DFT results

C₂H₂(ads) on a-HfO₂, OH site density 6.7 /nm², adsorbed without dissociation, 0.84/nm² | r²SCAN+rVV10 (remark: one small patch, and a learned potential made the glass) | distortion energy of the surface on adsorption: 0.06 eV | E(adsorbate in adsorbed geometry) − E(relaxed free adsorbate): 0.00 eV | adsorbate-surface interaction energy relative to the deformed fragments: -0.64 eV | nonlocal dispersion contribution to the adsorption energy: -0.22 eV | ΔZPVE upon adsorption: 0.04 eV | highest harmonic ν̃ of the adsorbate: 3469 1/cm